First-principles data

- CH2CCH* → CHCCH* + H* on Rh(100): r2SCAN+rVV10//rev-vdW-DF2 (remark: not checked against measurements) ΔE of reaction with adsorbates at infinite separation 0.14 eV
- dissociation of adsorbed Ir(CH3C(O)CHC(CH2)O) into Ir* and CH3C(O)CHC(CH2)O* on Ir(100): r2SCAN+rVV10//rev-vdW-DF2 (remark: this method puts whole depositions too far uphill) ΔE of reaction with adsorbates at infinite separation 0.00 eV
- HCOOH* → CHOH* + O* on Ru(0001) already carrying 4.9 × 10¹⁴ C2H5/cm², slab area 1.02 × 10⁻¹⁴ cm² per cell: r2SCAN+rVV10//rev-vdW-DF2 (remark: not checked against measurements; the layer rearranges into a higher form than its reference, and a lower one may exist; an adsorbed state may be short-lived; the layer has a lower arrangement that the search missed; the search may have missed a lower arrangement of the layer) ΔE of reaction with adsorbates at infinite separation -0.46 eV
- Cl-covered Ge(001)-2×1, reaction P(SiH3)3(g) + Cl* → P(SiH3)2* + SiH3Cl(g) (exchange with a surface group; the two bonds swap partners) at a surface Ge atom, 2.56 nm² cell: HSE06-D3(BJ)//r2SCAN+rVV10 (remark: not checked against measurements) energy of the separated products relative to the separated reactants -0.73 eV, energy of reaction from isolated reactants to adsorbed products, before any product desorbs -0.68 eV
- reaction Hf(CH3O)(MeCp)2(CH3)* → Hf(cyclo[C(CH2)CHCHCHCH])(CH3O)(MeCp)(CH3)* + H* on Hf/N-terminated HfN(100): r2SCAN+rVV10//rev-vdW-DF2 (remark: this method puts whole depositions too far uphill; an adsorbate's ring lies on the surface, and has nearly left its metal) ΔE of reaction with adsorbates at infinite separation -1.55 eV